Compound & Method & Remark & Result \\
\hline
interface between crystalline HfTaN2 and Al2O3, with 7 interfacial O atoms per nm² & r2SCAN & a learned potential made the glass; this method failed its lab check & effective work function 4.873 eV \\
tetragonal BaNb7O9(001)/cubic PbF2(111) stack & r2SCAN+rVV10 & - & smallest cross-interface atomic separation 2.09 angstrom; potential step due to the interface dipole 0.24 eV \\
Hg0.625Zn0.375S0.1875Se0.8125/Hg0.0625Zn0.875Cd0.0625Se0.4375Te0.5625 on InP(001) & HSE06 + SOC & - & barrier height for electrons going from the first layer to the second layer 1.314 eV; barrier height for holes going from the first layer to the second layer -0.303 eV; computed band gap of the first layer 0.639 eV; computed band gap of the second layer 1.651 eV \\
cubic AlSb(110)/cubic La2Hf2O7(110) stack & r2SCAN+rVV10 & - & W_sep 0.81 J/m²; smallest cross-interface atomic separation 1.76 angstrom; potential step due to the interface dipole 1.38 eV \\
I-42d MgGeP2(110) on I-42d ZnSiAs2(110) & r2SCAN+rVV10 with dielectric-dependent hybrid r2SCAN band edges & not checked against measurements & barrier height for holes going from the film to the substrate -0.72 eV; barrier height for electrons going from the substrate to the film -0.22 eV \\
cubic YAg(110)/tetragonal Sr2ZnN2(001) stack & r2SCAN+rVV10 & - & smallest cross-interface atomic separation 2.19 angstrom; potential step due to the interface dipole 2.82 eV \\
tetragonal CuInTe2(110) on cubic ZnTe(110) & r2SCAN+rVV10 with HSE06 band edges & this method missed its lab check & barrier height for electrons going from the substrate to the film -0.81 eV \\
1L-antimonene/1L-In2Se3-tet & r2SCAN+rVV10 with HSE06 band edges & this method failed a lab check: barrier for holes & barrier height for holes going from the bottom layer to the top layer -0.553 eV \\